Calculated properties

In3BN2P2 [Pm], in the Ga3BN2P2 lattice by DFT (r2SCAN) => mean nearest-neighbour (NN) spacing 1.871 Å, average distance from the In site to the atoms in its nearest-neighbour shell 2.103 Å
FePbF6 [R-3], in the FeSnF6 lattice by DFT (r2SCAN) => mean nearest-neighbour (NN) spacing 1.952 Å, average distance from the Pb site to its 6 nearest neighbors 2.237 Å
CrB-type YGe, sheared by +2.4% between the [010] and [100] axes by DFT (r2SCAN) => mean nearest-neighbour (NN) spacing 2.827 Å, shortest Ge–X distance (X in the first shell) 2.687 Å, longest Ge–neighbour distance in the first coordination sphere 3.247 Å
Y2Co2In [Immm], in the Y2Ir2In lattice by DFT (r2SCAN) => mean nearest-neighbour (NN) spacing 2.654 Å, average distance from the Co site to its 10 nearest neighbors 2.971 Å
SrPbSSe [R3m], on the lattice of BaPbSSe by DFT-PBEsol => mean nearest-neighbour (NN) spacing 3.076 Å, average distance from the Sr site to its 6 nearest neighbors 3.113 Å
Mg5CdO6 [P-3m1], in the Mg5ZnO6 lattice by DFT (r2SCAN) => mean nearest-neighbour (NN) spacing 2.089 Å, average distance from the Cd site to its 6 nearest neighbors 2.276 Å
SrCdO2 [R-3m], in the SrCaO2 lattice by DFT (r2SCAN) => mean nearest-neighbour (NN) spacing 2.468 Å, average distance from the Cd site to its 6 nearest neighbors 2.445 Å
LaScCu2O2Te2 [P4mm], in the LuScCu2O2Te2 lattice by DFT (r2SCAN) => mean nearest-neighbour (NN) spacing 2.388 Å, average distance from the La site to its 4 nearest neighbors 2.349 Å
CaAg4P2 [Cmmm], (001) biaxial strain, ε∥ = +1.6%, ε⊥ = 0 by DFT (r2SCAN) => mean nearest-neighbour (NN) spacing 2.613 Å, shortest Ag–X distance (X in the first shell) 2.662 Å, longest Ag–neighbour distance in the first coordination sphere 2.944 Å
NbS2Cl2 [C2/m], in the NbSe2Cl2 lattice by r²SCAN+D3(BJ) => mean nearest-neighbour (NN) spacing 2.339 Å, average distance from the S site to the atoms in its nearest-neighbour shell 2.013 Å
BaBeSbH [P3m1], in the SrBeSbH lattice by DFT (r2SCAN) => mean nearest-neighbour (NN) spacing 1.973 Å, average distance from the Ba site to its 3 nearest neighbors 2.525 Å
Mo2TiS3Se3 [P3m1], in the Hf2TiS3Se3 lattice by rVV10 => mean nearest-neighbour (NN) spacing 2.546 Å, average distance from the Mo site to its 6 nearest neighbors 2.580 Å
LaYCuZn [F-43m], in the LaYAgZn lattice by DFT (r2SCAN) => mean nearest-neighbour (NN) spacing 3.208 Å, average distance from the Cu site to its 8 nearest neighbors 3.208 Å
PbBi2TiO6 [R3], in the PbBi2ZrO6 lattice by hybrid DFT (HSE06) => mean nearest-neighbour (NN) spacing 2.070 Å, average distance from the Ti site to its 6 nearest neighbors 2.025 Å
CdHgZn2S4 [Cm], +1.5% uniaxial strain along [010], other dimensions held by DFT (r2SCAN) => mean nearest-neighbour (NN) spacing 2.402 Å, shortest S–X distance (X in the first shell) 2.328 Å, longest S–neighbour distance in the first coordination sphere 2.562 Å
RbH [R3m], on the lattice of CsH by DFT (r2SCAN) => mean nearest-neighbour (NN) spacing 3.166 Å, average distance from the Rb site to its 6 nearest neighbors 3.180 Å